Calculated properties

crystal	symmetry	system	method	remark	result
CrCo₅	Cm	-	r2SCAN meta-GGA	doubtful	net moment 0.92 μB per atom
SrAu₂Cu(112̄0) slab	R3̄m	11.1 Å film	r2SCAN meta-GGA	-	surface energy 0.88 J/m²